Within r²SCAN, Ge7C (space group R3) (remark: doubtful: it includes the strain energy of another functional's geometry) is found to have a ΔHf of 0.42 eV per atom.
Within RPBE, InGaTe2 (space group R-3m) (remark: doubtful: it includes the strain energy of another functional's geometry) is found to have a ΔHf of -0.23 eV per atom.
IrNiSi2 (space group Pmc21) was studied in PET-OMat-S (machine-learned potential), where its ΔHf equals -0.58 eV per atom.
Pb2SSe (space group Amm2) was studied in LDA (remark: doubtful: it includes the strain energy of another functional's geometry), where its ΔHf equals -0.50 eV per atom.
tetrataenite (NiFe) (optimized from a Cmmm geometry) was studied in PBEsol, where its ΔHf equals -0.05 eV per atom.
Na2O6IBr (space group Cm) was studied in LAK (remark: doubtful: it includes the strain energy of another functional's geometry), where its ΔHf equals -0.86 eV per atom.
Within PBE+D3(BJ), Hg2MgZnS4 (space group P3m1) (P3m1 ordered phase, 10% dissimilar pairs) (remark: doubtful: it includes the strain energy of another functional's geometry) is found to have a ΔHf of -0.70 eV per atom.
quartz-type BPO4 (space group P3121) was studied in MACE-MPA-0 (machine-learned potential), where its ΔHf equals -2.45 eV per atom.
Within PBEsol, TiTaSi4 (space group Amm2) is found to have a ΔHf of -0.52 eV per atom.
Ti4AlGeC2 (space group P-6m2) was studied in LDA, where its ΔHf equals -0.84 eV per atom.
Within MACE-MPA-0 (machine-learned potential), TiTaRuCo5 (space group Pmm2) is found to have a ΔHf of -0.23 eV per atom.
Within PET-MAD-S 1.6 (machine-learned potential), Zn6S2Se3Te (space group P3m1) is found to have a ΔHf of -0.84 eV per atom.
SrHfSb2S2 (space group P4mm) was studied in PET-OMAD-S (machine-learned potential), where its ΔHf equals -1.04 eV per atom.
InAlNSb (space group P3m1) was studied in PBE, where its ΔHf equals -0.05 eV per atom.
Within MACE-MPA-0 (machine-learned potential), W2TiSnS8 (space group P-6m2) (remark: doubtful: it includes the strain energy of another functional's geometry) is found to have a ΔHf of -0.62 eV per atom.
Within PET-OMAD-S (machine-learned potential), SnGeSeTe (space group R3m) (remark: doubtful: it includes the strain energy of another functional's geometry) is found to have a ΔHf of -0.23 eV per atom.
Within PBEsol, Nb5ZrN6 (space group P-3m1) (remark: doubtful: it includes the strain energy of another functional's geometry) is found to have a ΔHf of -1.36 eV per atom.
ScSbSe2Te2 (space group P-6m2) was studied in MACE-MPA-0 (machine-learned potential) (remark: doubtful: it includes the strain energy of another functional's geometry), where its ΔHf equals -0.58 eV per atom.
Within optB88-vdW, WTiS2Se2 (space group Cm) (remark: doubtful: it includes the strain energy of another functional's geometry) is found to have a ΔHf of -0.95 eV per atom.
Y2AgO4 (space group I4/mmm) was studied in PBEsol, where its ΔHf equals -2.58 eV per atom.
Rb2GeSnIBr5 (space group Pmmm) was studied in PET-OMat-S+D3(BJ) (machine-learned potential), where its ΔHf equals -1.33 eV per atom.
SrHCl (space group P63/mmc) was studied in PET-OMAD-S (machine-learned potential), where its ΔHf equals -1.58 eV per atom.
Within PBE, LaCuNCl (space group R3m) is found to have a ΔHf of -1.12 eV per atom.
TaMoS4 (space group P-6m2) was studied in r2SCAN+rVV10, where its ΔHf equals -1.16 eV per atom.